Mg3BN3 (P6_3/mmc), neutral N-site vacancy by r2SCAN → M_tot(with vacancy) − M_tot(pristine) 0.00 μB
copper cadmium gallium telluride (CuCd2GaTe4) (I-4), neutral Te-site vacancy by r2SCANh → M_tot(with vacancy) − M_tot(pristine) 0.00 μB
bismuth tin selenide (Bi2SnSe4) (R-3m), neutral Bi-site vacancy by r2SCAN+rVV10 → M_tot(with vacancy) − M_tot(pristine) 0.79 μB
zirconium tantalum nitride (Zr3TaN2) (P2_1/m), neutral N-site vacancy by r2SCAN → M_tot(with vacancy) − M_tot(pristine) 0.00 μB
lanthanum iridium oxide (La2IrO6) (P2_1/c), neutral O-site vacancy by r2SCAN → M_tot(with vacancy) − M_tot(pristine) 2.01 μB
strontium vanadium oxide (SrV2O6) (Pnma), neutral vanadium-site vacancy by r2SCAN+U → M_tot(with vacancy) − M_tot(pristine) 1 μB
scandium zirconium nitride (Sc2ZrN2) (Immm), neutral N-site vacancy by r2SCAN → M_tot(with vacancy) − M_tot(pristine) 0.00 μB
AgCuZnGeTe4 (I-4), neutral Ag vacancy by r2SCAN+rVV10 → M_tot(with vacancy) − M_tot(pristine) 0.00 μB
Ca3Co2Ge3O12 (Ia-3d), neutral O-site vacancy by r2SCAN+U → M_tot(with vacancy) − M_tot(pristine) 2 μB
Y12Si5S28 (P1), neutral S-site vacancy by r2SCAN → M_tot(with vacancy) − M_tot(pristine) 0.00 μB
barium tin telluride (Ba2SnTe3) (P-3m1), neutral Sn-site vacancy by r2SCAN+rVV10 → M_tot(with vacancy) − M_tot(pristine) 1.78 μB
zirconium tantalum nitride (Zr7TaN8) (Fm-3m), neutral N-site vacancy by r2SCAN → M_tot(with vacancy) − M_tot(pristine) 0.00 μB
magnesium iron iridium boride (Mg2FeIr5B2) (P4/mbm), neutral Fe-site vacancy by r2SCAN → M_tot(with vacancy) − M_tot(pristine) 4.59 μB
yttrium copper telluride (Y7Cu3Te12) (P1), neutral Te-site vacancy by r2SCAN+rVV10 → M_tot(with vacancy) − M_tot(pristine) 0.00 μB
rubidium titanium oxide (Rb2Ti6O13) (C2/m), neutral O-site vacancy by r2SCAN → M_tot(with vacancy) − M_tot(pristine) 0.00 μB
potassium gold iodide (KAuI3) (P2_1/c), neutral I-site vacancy by r2SCAN+rVV10 → M_tot(with vacancy) − M_tot(pristine) 0.99 μB
titanium aluminum carbide (Ti4AlC3) (P6_3/mmc), neutral Al-site vacancy by r2SCAN → M_tot(with vacancy) − M_tot(pristine) 0.00 μB
Ag2ZnSiO4 (Pc), neutral O-site vacancy by HSE06 → M_tot(with vacancy) − M_tot(pristine) 0.00 μB
ScGeTe3 (R-3), neutral Ge vacancy by r2SCAN+rVV10 → M_tot(with vacancy) − M_tot(pristine) 0.00 μB
Fe-Co-Pt compound Fe2CoPt5 (Pbam), neutral Fe-site vacancy by r2SCAN → M_tot(with vacancy) − M_tot(pristine) -4.21 μB
Hf-Rh-In compound Hf2Rh3In2 (Pn-3m), neutral Hf-site vacancy by r2SCAN → M_tot(with vacancy) − M_tot(pristine) 0.00 μB
rhombohedral BaTiO3, neutral O-site vacancy by r2SCAN → M_tot(with vacancy) − M_tot(pristine) 1.81 μB
nickel vanadium oxide (NiVO4) (C2/c), neutral O-site vacancy by r2SCAN → M_tot(with vacancy) − M_tot(pristine) 2 μB
scandium hafnium nitride (ScHf2N3) (P-3m1), neutral N-site vacancy by r2SCAN → M_tot(with vacancy) − M_tot(pristine) 0.00 μB
Sr11LaFe6Mo6O36 (P1), neutral Fe-site vacancy by r2SCAN+U → M_tot(with vacancy) − M_tot(pristine) -4 μB
ZnNi3B4O10 (P1), neutral O-site vacancy by r2SCAN+U → M_tot(with vacancy) − M_tot(pristine) 0.00 μB
MgIrGe (Pnma), neutral Mg vacancy by r2SCAN → M_tot(with vacancy) − M_tot(pristine) 0.00 μB
lithium bismuth telluride (Li3BiTe3) (R-3), neutral Te-site vacancy by r2SCAN+rVV10 → M_tot(with vacancy) − M_tot(pristine) 0.00 μB
yttrium titanium niobium oxide (YTiNbO6) (Pna2_1), neutral O-site vacancy by r2SCAN+U → M_tot(with vacancy) − M_tot(pristine) 2 μB
Na-Au-Sn compound NaAuSn (Imm2), neutral Na-site vacancy by r2SCAN → M_tot(with vacancy) − M_tot(pristine) 0.00 μB
In5As3Se3 (P31m), neutral Se-site vacancy by r2SCAN → M_tot(with vacancy) − M_tot(pristine) 0.00 μB
yttrium aluminum oxide (YAlO3) (Pnma), neutral Al-site vacancy by r2SCAN → M_tot(with vacancy) − M_tot(pristine) 1 μB